First-principles data

K2TiO3 (space group Cmcm), holes
functional: r²SCAN with spin–orbit coupling
maximum PF/τ at 300 K: 19 ×10¹⁰ W/(m K² s)
maximum PF/τ at 600 K: 36 ×10¹⁰ W/(m K² s)
maximum PF/τ at 900 K: 40 ×10¹⁰ W/(m K² s)

Mo₂Te₃Se (space group #156), mobile electrons
functional: HSE06 with spin–orbit coupling
maximum PF/τ at 300 K: 15 ×10¹⁰ W/(m K² s)
maximum PF/τ at 600 K: 37 ×10¹⁰ W/(m K² s)
maximum PF/τ at 900 K: 51 ×10¹⁰ W/(m K² s)

Al10Si2O19 (space group Pm), electrons
functional: r²SCAN with spin–orbit coupling
maximum PF/τ at 300 K: 3.2 ×10¹⁰ W/(m K² s)
maximum PF/τ at 600 K: 6.9 ×10¹⁰ W/(m K² s)
maximum PF/τ at 900 K: 10 ×10¹⁰ W/(m K² s)

Pb₉TiO₁₁ (space group #75), mobile electrons
functional: HSE06 with spin–orbit coupling
maximum PF/τ at 300 K: 4.9 ×10¹⁰ W/(m K² s)
maximum PF/τ at 600 K: 15 ×10¹⁰ W/(m K² s)
maximum PF/τ at 900 K: 27 ×10¹⁰ W/(m K² s)